DFT results

Formula & System & Functional & Remark & Segregation energy from the same sort of site in bulk Al3Sc (negative if bound) (most stable site) [eV] \\
\hline
Σ5 (310)[001] symmetric tilt grain boundary of Cu3Au-type Al3Sc with substitutional Mn on Al sites & solute coverage 0.95 atoms/nm² & RPBE & not checked against measurements & -1.10 \\